HSE06 on r²SCAN geometries run on Hg-substituted InP (F-43m, In-site dopant fraction 6.25%, dopant concentration 1.2×10²¹ cm⁻³), without spin-orbit coupling, r2SCAN+rVV10 cell size and shape kept as before doping, periodically spaced neutral dopants (remark: this method missed its lab check) finished: calculated change in the band gap (undoped host with as many holes in jellium) = -0.009 eV, rise of the absorption edge (undoped host with as many holes in jellium) = 0.531 eV, optical effective mass (undoped host with as many holes in jellium) = 0.523 m_e, unscreened plasma energy (undoped host with as many holes in jellium) = 1.80 eV
r²SCAN run on Ce-doped ZnO (P63mc, 2.78% of Zn sites substituted, 1.2×10²¹ cm⁻³), periodic neutral dopants, r2SCAN lattice of the undoped material, dopant site symmetry m, SOC not included (remark: the same calculation in HSE06 missed its lab check; another form is close in energy, and other methods may prefer it) finished: calculated change in the band gap (undoped host with as many electrons in jellium) = -0.025 eV, rise of the absorption edge (undoped host with as many electrons in jellium) = 1.335 eV, optical effective mass (undoped host with as many electrons in jellium) = 0.469 m_e, unscreened plasma energy (undoped host with as many electrons in jellium) = 1.86 eV